DFT results

Crystal; Case; Functional; Remark; Result
gaseous IrF5; 10 Pa in 100 Pa N₂; unimolecular rate theory on ωB97M(2)//PBE0-D3(BJ); the same calculation in ωB97M-V missed its lab check on main-group rates; "upper bound on the total one-step unimolecular decomposition rate constant, as log10(k/s⁻¹), at 100 °C -9.3; upper bound on the total one-step unimolecular decomposition rate constant, as log10(k/s⁻¹), at 200 °C -4.3; upper bound on the total one-step unimolecular decomposition rate constant, as log10(k/s⁻¹), at 300 °C -1.3; upper bound on the total one-step unimolecular decomposition rate constant, as log10(k/s⁻¹), at 400 °C 0.7; lower bound on the temperature at which the total one-step unimolecular decomposition rate reaches 0.01 s⁻¹ 270 °C"
gaseous CH2CO; 10 Pa in 100 Pa of N2; unimolecular rate theory on r2SCAN-D4//PBE0-D3(BJ); "the same calculation in ωB97M-V missed its lab check on main-group rates; faster routes may be missing; the fastest channel needs a change of spin, so may be far slower"; "upper bound on the total one-step unimolecular decomposition rate constant, as log10(k/s⁻¹), at 100 °C -34.3; upper bound on the total one-step unimolecular decomposition rate constant, as log10(k/s⁻¹), at 200 °C -24.3; upper bound on the total one-step unimolecular decomposition rate constant, as log10(k/s⁻¹), at 300 °C -17.9; upper bound on the total one-step unimolecular decomposition rate constant, as log10(k/s⁻¹), at 400 °C -13.4"